formula	method	remark	binding energy to the surface (negative if bound) [eV]	reaction energy to form it from solid aluminum and gaseous HCl, HF and H2 [eV]
AlClF2* on Al/Rh-terminated RhAl(110)	optB88-vdW//rev-vdW-DF2	the same calculation in rev-vdW-DF2 missed its lab check; some starts fell apart, so it may be short-lived	-2.05	-5.86